Computed values

Si0.5Ge0.5(100)-(2×1), with one H on each dimer atom, C atom (in C9H21O3Ti; bonded to 3 H and C; one of 6 alike) of the adsorbed product of the step Si-H* + Ti(OiPr)4 → Si-Ti(OiPr)3* + iPrOH, coverage 0.82 per nm² by r2SCAN ΔSCF on r2SCAN+rVV10 geometries (remark: its lab check passed, but had no case like this; one random arrangement of the alloy; the product may have lower forms) → C 1s BE (vs. E<sub>vac</sub> of the adsorbate-free surface, one-point calibration to experiment) 289.85 eV
gas-phase ligand transfer Rh(hfacac)(CO)<sub>2</sub> + Al(CH<sub>3</sub>)<sub>2</sub>Cl -> RhCl(CO)<sub>2</sub> + Al(hfacac)(CH<sub>3</sub>)<sub>2</sub>, hfac: hexafluoroacetylacetonate by PBE0-D3(BJ)//ωB97X-D3(BJ) (remark: not checked against measurements; the saddle lies below the separated products) → activation enthalpy ΔH‡ at 298 K for the singlet pathway from isolated reactants -43.0 kJ/mol
Si–O bond cleavage in Si(C<sub>2</sub>H<sub>5</sub>)(CH<sub>3</sub>)<sub>2</sub>-OSiH<sub>3</sub> (silylated oxide or low-k film cluster model) by OH⁻ in aqueous solution, plus 3 explicit H2O, etchant conc. 1 M, proceeding associatively by ωB97M-V/SMD//B3LYP-D4 (remark: this method missed its lab check) → Gibbs energy of activation at 25 °C taken as the largest increase from the reactants or any preceding minimum 70.1 kJ/mol, decadic logarithm of the Eyring–Polanyi rate per bond in s⁻¹ at 25 °C with etchant at 1 mol dm⁻³ 0.5, log_10 of the second-order transition-state theory rate constant per bond in M⁻¹ s⁻¹ (25 °C, dilute limit) 0.5
transformation of surface-bound Mo(NH<sub>3</sub>)I<sub>3</sub> into surface-bound Mo(NH<sub>2</sub>)(HI)I<sub>2</sub> on the Mo/N-terminated (001) facet of β-phase Mo<sub>2</sub>N by RPBE//rev-vdW-DF2 (remark: this method puts whole depositions too far uphill; close to its periodic image, so may depend on the cell's size) → reaction energy with each species adsorbed separately 1.03 eV
F-decorated O vacancy close to the interface of HfO<sub>2</sub> on Si(001), located 1.1 Å into the amorphous HfO<sub>2</sub> film from interface 1, the upper (001) silicon surface by HISS (remark: one site in one model; not checked against measurements) → energy required to remove F as a free atom with E<sub>F</sub> at the top of the Si valence band 6.43 eV, binding energy referenced to a single F atom in vacuum (Fermi level midway between the Si VBM and CBM, positive for exothermic binding) 5.73 eV
amorphous In-Ga-O with In:Ga = 1:2, O atom (bonded to 3 In; 2.93 Å from the defect) at interstitial H (charge +1; as a hydroxyl; nearest metals Ga at 2.3 Å, In at 2.4 Å, In at 2.6 Å, Ga at 2.7 Å and In at 2.9 Å) by r2SCAN (remark: such values missed their lab check; a learned potential made the glass) → oxygen-17 quadrupolar coupling C_Q 3.07 MHz, η<sub>Q</sub> 0.76
reaction Mo(CH2CHCH2)Cp(CO)2* + O* → Mo(CH2CHCH)Cp(CO)2* + OH* on Mo(110) precovered with 9.1 O per nm², surface cell area 1.75 nm² by rev-vdW-DF2 (remark: this method missed its lab check on clean surfaces' barriers; the layer rearranges into a higher form than its reference, and a lower one may exist) → ΔE‡ from the separately adsorbed reactants 1.62 eV
monoclinic hafnium dioxide (P2<sub>1</sub>/c), S<sub>O</sub>-Ti<sub>Hf</sub> complex, charge +1, spin 1/2, on the O site with 3 Hf at a mean 2.08 Å, about C1 symmetry, nucleus: Hf with 6 O at 2.03 to 2.21 Å and 1 S at 2.87 Å, 2.87 Å from the atom with the most spin by PBEsol on HSE06 geometries (remark: this charge is never the stable one) → N↑ − N↓ in the atom's Voronoi cell 0.037 electrons
α-cristobalite SiO<sub>2</sub>(101) surface with 4.9 single silanol groups/nm², reaction O-BH2* + H2O → O-BH(OH)* + H2 (co-reactant's ligand exchange; following O-H* + BH3 → O-BH2* + H2; the grafted B is bonded to one O of the surface), 1.63 nm² supercell by HSE06-D3(BJ)//r2SCAN+rVV10 (remark: not checked against measurements) → adsorption energy E<sub>ads</sub> of the reactant (negative = exothermic) -0.93 eV, reaction energy from separated reactants to separated products -1.31 eV, reaction energy at the best site found, after byproduct desorption and relative to the separated reactants -1.46 eV, ΔE<sub>rxn</sub> from separated reactants to products still adsorbed on the surface -1.38 eV, energy cost of releasing the product molecule from the surface into the gas phase 0.07 eV
zinc on the hafnium site near the interface of a-HfO<sub>2</sub> on a-InGa<sub>3</sub>Zn<sub>2</sub>O<sub>8</sub>, a-HfO<sub>2</sub>, 1.7 Å from interface 1, 6-fold O-coordinated site, E<sub>F</sub> = VBM of a-InGa<sub>3</sub>Zn<sub>2</sub>O<sub>8</sub>, μ referenced to hcp Zn and hcp Hf by r2SCAN (remark: one site in one model; not converged with the cell's size; not checked against measurements) → formation energy (q = -1) 10.20 eV, formation energy (q = -2) 11.10 eV
hydroxylated wz-ZnO(0001) with 5.6 OH per nm² in bridging positions, band of the Mo-O stretch of OH bonded to Mo and Zn (mixed with the skeletal bend at Zn bonded to four O; one mode per cell) at the reacting site after the step O-H* + MoO2Cl2 → O-MoO2Cl* + HCl, cell area 1.1 nm² by PBEsol (remark: the slab has an unscreened polarization field; the product may have lower forms) → average length of the bonds undergoing the stretching vibration 2.042 angstrom
Si- and Ti-codoped o-HfO<sub>2</sub> (Pca2₁), Si at 6.25% and Ti at 6.25% of the cation sublattice, zero pressure, one Hf<sub>28</sub>Si<sub>2</sub>Ti<sub>2</sub>O<sub>64</sub> SQS by PBEsol (remark: the polar phase is strongly distorted) → mean static dielectric constant at fixed strain 27.1, static relative permittivity ε<sub>r</sub> along the long axis a at constant strain 20.3, ε<sub>22</sub>(0), electronic plus ionic, at fixed strain 30.2, static dielectric constant along the polar c axis at fixed strain 30.8
clean (-111) surface of monoclinic ZrO<sub>2</sub>, ordered monolayer of the phosphonic acid C12H11O3P (R-PO(OH)2 → RPO3H* + H*, R = biphenyl-4-yl, H* on a surface anion), molecules packed at 2.25 per nm², 1 to a cell by rev-vdW-DF2 (remark: protons moved, so the layer isn't quite the equation's product) → average number of molecule–surface bonds 3 per molecule, mean d(O_mol–Zr_surf) 2.19 angstrom
germanium-doped InSb (F-43m) with a dopant concentration of 9.0×10²⁰ atoms/cm³ (6.25% of the antimony replaced), ordered neutral dopants, r2SCAN+rVV10 lattice parameters of the pristine host, spin-orbit coupling neglected by r2SCAN (remark: not checked against measurements) → E<sub>V</sub> − E<sub>F</sub> (undoped host with the same number of holes in jellium) 0.305 eV
ordered Ga<sub>0.5</sub>Al<sub>0.5</sub>Sb (P-4m2), K<sub>i</sub> center, alloy with ordered site occupancies by r2SCAN+rVV10 with HSE06 band edges + a hydrogenic model with r2SCAN's band mass (remark: a lower state may be missing; spin-orbit coupling matters here, and is left out) → (+1/0) thermodynamic transition level above the valence band edge 1.08 eV, (+1/0) thermodynamic transition level below the conduction band edge 0.01 eV
interstitial C near the interface of nitrided SiO2 on the polar faces of 4H-SiC, 1.8 Å into the amorphous SiO2 from interface 1, the Si face, (0001), of 4H-SiC against nitrided SiO2, bonded to 1 C + 1 H at charge +2, bonded to 1 C + 2 Si at charge -2 by HSE06 (remark: one site in one model) → total spin magnetization in charge state -1 1 Bohr magnetons, length of the shortest bond formed by the C atom, with C, in the -1 charge state 1.352 angstrom, IAO partial charge on C (charge state -1) -0.55 e, max. Hirshfeld spin per atom (Si, q = -1) 0.58 Bohr magnetons